DFT results

## K2PbSSe(0 1 0) (P21/m, No. 11), thickness t = 4.3 Å
HSE06 results
electron affinity: 1.49 eV

## YFBr2 (P63/mmc, No. 194), sheet, 2 monolayers
rev-vdW-DF2 results
electron affinity: 3.77 eV

## Pd3Se2(0001) (R32, No. 155), thickness t = 10.4 Å
PBEsol results
density of states N(E) averaged over approximately E_F ± 0.2 eV: 0.728 states/eV per atom

## LuHOSe (P21/m, No. 11)
optPBE-vdW results
remark: doubtful: it includes the strain energy of another functional's geometry
formation energy per atom: -1.98 eV/atom

## Ti3Fe4Ga (P4/mmm, No. 123)
MACE-MPA-0 (machine-learned potential) results
remark: without LO-TO splitting
top zone-centre optical mode: 327 cm^-1

## YHfP2, (11-20) film, with a thickness of about 8 Å, orientation given in the ordered crystal's own axes
rev-vdW-DF2+U+SOC results
vacuum work function: 4.01 eV

## Ag6Cu5Al (Amm2, No. 38), neutral vacancy on the Ag sublattice (next to 6 Ag and 6 Cu), supercell size: 36 atoms, reference: pure elements
r2SCAN+D3(BJ) results
energy of formation: 1.07 eV

## CuPN2 (I-42d, No. 122), Ge substituting for N, sublattice concentration 1/16
PBEsol results
ΔE_sub: 4.30 eV